Computed values

Calculations on CsNaCeO3 [P2_1/m] with r2SCAN shifted to the HSE06 gap yield a direct absorption onset at α = 1 μm⁻¹ of 4.38 eV, a calculated absorption onset energy minus bandgap of 0.20 eV, a direct absorption onset at α = 10 μm⁻¹ of 4.62 eV, a direct contribution to the absorption coefficient at 589 nm of 0.00 per μm and a η_max of an ideal 0.5 μm thick solar cell (direct transitions only) of 0.0 %. With r2SCAN shifted to the HSE06 gap, we obtain for Sr4Nb2O9 [Immm] a direct absorption onset at α = 1 μm⁻¹ of 4.85 eV, a calculated absorption onset energy minus bandgap of 0.50 eV, a direct absorption onset at α = 10 μm⁻¹ of 5.09 eV, a direct contribution to the absorption coefficient at 589 nm of 0.00 per μm and a η_max of an ideal 0.5 μm thick solar cell (direct transitions only) of 0.0 %. Calculations on α-MnC2O4·2H2O with r2SCAN+U+rVV10 shifted to the HSE06 gap yield a direct absorption onset at α = 1 μm⁻¹ of 3.97 eV, a calculated absorption onset energy minus bandgap of 0.16 eV, a direct absorption onset at α = 10 μm⁻¹ of 5.50 eV, a direct contribution to the absorption coefficient at 589 nm of 0.00 per μm and a η_max of an ideal 0.5 μm thick solar cell (direct transitions only) of 0.0 %. With r2SCAN+rVV10 shifted to the HSE06 gap, we obtain for CsNaS [P4/nmm] a direct absorption onset at α = 1 μm⁻¹ of 3.74 eV, a calculated absorption onset energy minus bandgap of 0.14 eV, a direct absorption onset at α = 10 μm⁻¹ of 4.57 eV, a direct contribution to the absorption coefficient at 589 nm of 0.00 per μm and a η_max of an ideal 0.5 μm thick solar cell (direct transitions only) of 0.3 %. With r2SCAN+rVV10 shifted to the HSE06 gap, we obtain for Cs3Rb2NaBr6 [C2/m] a direct absorption onset at α = 1 μm⁻¹ of 5.41 eV, a calculated absorption onset energy minus bandgap of 0.03 eV, a direct absorption onset at α = 10 μm⁻¹ of 6.17 eV, a direct contribution to the absorption coefficient at 589 nm of 0.00 per μm and a η_max of an ideal 0.5 μm thick solar cell (direct transitions only) of 0.0 %. Calculations on Ca3Al2N4 [P212121] with r2SCAN shifted to the HSE06 gap yield a direct absorption onset at α = 1 μm⁻¹ of 3.59 eV, a calculated absorption onset energy minus bandgap of 0.24 eV, a direct absorption onset at α = 10 μm⁻¹ of 3.96 eV, a direct contribution to the absorption coefficient at 589 nm of 0.00 per μm and a η_max of an ideal 0.5 μm thick solar cell (direct transitions only) of 1.0 %. Calculations on NaAu2F7 [C2/c] with r2SCAN shifted to the HSE06 gap yield a direct absorption onset at α = 1 μm⁻¹ of 4.36 eV, a calculated absorption onset energy minus bandgap of 0.12 eV, a direct absorption onset at α = 10 μm⁻¹ of 4.85 eV, a direct contribution to the absorption coefficient at 589 nm of 0.00 per μm and a η_max of an ideal 0.5 μm thick solar cell (direct transitions only) of 0.0 %. With r2SCAN shifted to the HSE06 gap, we obtain for tricalcium arsenate [R-3m] a direct absorption onset at α = 1 μm⁻¹ of 6.51 eV, a calculated absorption onset energy minus bandgap of 0.37 eV, a direct absorption onset at α = 10 μm⁻¹ of 7.00 eV, a direct contribution to the absorption coefficient at 589 nm of 0.00 per μm and a η_max of an ideal 0.5 μm thick solar cell (direct transitions only) of 0.0 %. Calculations on Mg6ZnFeO8 [Cmmm] with r2SCAN+U shifted to the HSE06 gap yield a direct absorption onset at α = 1 μm⁻¹ of 4.58 eV, a calculated absorption onset energy minus bandgap of 1.62 eV, a direct absorption onset at α = 10 μm⁻¹ of 5.51 eV, a direct contribution to the absorption coefficient at 589 nm of 0.00 per μm and a η_max of an ideal 0.5 μm thick solar cell (direct transitions only) of 0.1 %. With r2SCAN shifted to the HSE06 gap, we obtain for Hf2ON2 [P2/c] a direct absorption onset at α = 1 μm⁻¹ of 3.30 eV, a calculated absorption onset energy minus bandgap of 0.09 eV, a direct absorption onset at α = 10 μm⁻¹ of 3.44 eV, a direct contribution to the absorption coefficient at 589 nm of 0.00 per μm and a η_max of an ideal 0.5 μm thick solar cell (direct transitions only) of 2.3 %. Calculations on K2TlAlO4 [I-4] with r2SCAN shifted to the HSE06 gap yield a direct absorption onset at α = 1 μm⁻¹ of 3.56 eV, a calculated absorption onset energy minus bandgap of 0.21 eV, a direct absorption onset at α = 10 μm⁻¹ of 3.99 eV, a direct contribution to the absorption coefficient at 589 nm of 0.00 per μm and a η_max of an ideal 0.5 μm thick solar cell (direct transitions only) of 0.9 %. Calculations on CsRhF4 [P-1] with r2SCAN shifted to the HSE06 gap yield a direct absorption onset at α = 1 μm⁻¹ of 4.29 eV, a calculated absorption onset energy minus bandgap of 0.17 eV, a direct absorption onset at α = 10 μm⁻¹ of 5.28 eV, a direct contribution to the absorption coefficient at 589 nm of 0.00 per μm and a η_max of an ideal 0.5 μm thick solar cell (direct transitions only) of 0.0 %. With r2SCAN shifted to the HSE06 gap, we obtain for ThPaSi2O8 [I-4m2] a direct absorption onset at α = 1 μm⁻¹ of 3.69 eV, a calculated absorption onset energy minus bandgap of 0.66 eV, a direct absorption onset at α = 10 μm⁻¹ of 7.40 eV, a direct contribution to the absorption coefficient at 589 nm of 0.00 per μm and a η_max of an ideal 0.5 μm thick solar cell (direct transitions only) of 0.7 %. With r2SCAN shifted to the HSE06 gap, we obtain for K2PmYO4 [P2/m] (remark: 4f levels left out) a direct absorption onset at α = 1 μm⁻¹ of 5.45 eV, a calculated absorption onset energy minus bandgap of 0.13 eV, a direct absorption onset at α = 10 μm⁻¹ of 5.73 eV, a direct contribution to the absorption coefficient at 589 nm of 0.00 per μm and a η_max of an ideal 0.5 μm thick solar cell (direct transitions only) of 0.0 %. With r2SCAN+rVV10 shifted to the HSE06 gap, we obtain for C5H8F4N2O [C2/c] a direct absorption onset at α = 1 μm⁻¹ of 6.54 eV, a calculated absorption onset energy minus bandgap of 0.14 eV, a direct absorption onset at α = 10 μm⁻¹ of 7.88 eV, a direct contribution to the absorption coefficient at 589 nm of 0.00 per μm and a η_max of an ideal 0.5 μm thick solar cell (direct transitions only) of 0.0 %. Calculations on Rb2MoO3(SeO3) [Pnma] with r2SCAN shifted to the HSE06 gap yield a direct absorption onset at α = 1 μm⁻¹ of 4.54 eV, a calculated absorption onset energy minus bandgap of 0.08 eV, a direct absorption onset at α = 10 μm⁻¹ of 5.12 eV, a direct contribution to the absorption coefficient at 589 nm of 0.00 per μm and a η_max of an ideal 0.5 μm thick solar cell (direct transitions only) of 0.0 %. Calculations on Cs2TlSbO4 [I-4] with r2SCAN+rVV10 shifted to the HSE06 gap yield a direct absorption onset at α = 1 μm⁻¹ of 3.78 eV, a calculated absorption onset energy minus bandgap of 0.17 eV, a direct absorption onset at α = 10 μm⁻¹ of 3.87 eV, a direct contribution to the absorption coefficient at 589 nm of 0.00 per μm and a η_max of an ideal 0.5 μm thick solar cell (direct transitions only) of 0.3 %. With r2SCAN+rVV10 shifted to the HSE06 gap, we obtain for LiTcO4·3H2O [P63mc] a direct absorption onset at α = 1 μm⁻¹ of 5.10 eV, a calculated absorption onset energy minus bandgap of 0.04 eV, a direct absorption onset at α = 10 μm⁻¹ of 5.13 eV, a direct contribution to the absorption coefficient at 589 nm of 0.00 per μm and a η_max of an ideal 0.5 μm thick solar cell (direct transitions only) of 0.0 %. Calculations on BaAgScF6 [P-31c] with r2SCAN shifted to the HSE06 gap yield a direct absorption onset at α = 1 μm⁻¹ of 6.58 eV, a calculated absorption onset energy minus bandgap of 1.35 eV, a direct absorption onset at α = 10 μm⁻¹ of 8.45 eV, a direct contribution to the absorption coefficient at 589 nm of 0.00 per μm and a η_max of an ideal 0.5 μm thick solar cell (direct transitions only) of 0.0 %. With r2SCAN shifted to the HSE06 gap, we obtain for FrRb5F6 [C2/m] a direct absorption onset at α = 1 μm⁻¹ of 7.39 eV, a calculated absorption onset energy minus bandgap of 0.21 eV, a direct absorption onset at α = 10 μm⁻¹ of 8.40 eV, a direct contribution to the absorption coefficient at 589 nm of 0.00 per μm and a η_max of an ideal 0.5 μm thick solar cell (direct transitions only) of 0.0 %. Calculations on Tl3VF6 [R-3m] with r2SCAN+U shifted to the HSE06 gap yield a direct absorption onset at α = 1 μm⁻¹ of 5.42 eV, a calculated absorption onset energy minus bandgap of 1.84 eV, a direct absorption onset at α = 10 μm⁻¹ of 6.68 eV, a direct contribution to the absorption coefficient at 589 nm of 0.00 per μm and a η_max of an ideal 0.5 μm thick solar cell (direct transitions only) of 0.1 %. Calculations on Ba4SrHf5O15 [R-3m] with r2SCAN shifted to the HSE06 gap yield a direct absorption onset at α = 1 μm⁻¹ of 5.40 eV, a calculated absorption onset energy minus bandgap of 0.19 eV, a direct absorption onset at α = 10 μm⁻¹ of 6.07 eV, a direct contribution to the absorption coefficient at 589 nm of 0.00 per μm and a η_max of an ideal 0.5 μm thick solar cell (direct transitions only) of 0.0 %. Calculations on C2H18CoN2O12S2 [P-1] with r2SCAN+U+rVV10 shifted to the HSE06 gap yield a direct absorption onset at α = 1 μm⁻¹ of 6.04 eV, a calculated absorption onset energy minus bandgap of 1.00 eV, a direct absorption onset at α = 10 μm⁻¹ of 7.09 eV, a direct contribution to the absorption coefficient at 589 nm of 0.00 per μm and a η_max of an ideal 0.5 μm thick solar cell (direct transitions only) of 0.0 %. Calculations on Bi2W3O10(TeO3)2 [C2/c] with r2SCAN shifted to the HSE06 gap yield a direct absorption onset at α = 1 μm⁻¹ of 4.22 eV, a calculated absorption onset energy minus bandgap of 0.02 eV, a direct absorption onset at α = 10 μm⁻¹ of 4.37 eV, a direct contribution to the absorption coefficient at 589 nm of 0.00 per μm and a η_max of an ideal 0.5 μm thick solar cell (direct transitions only) of 0.0 %.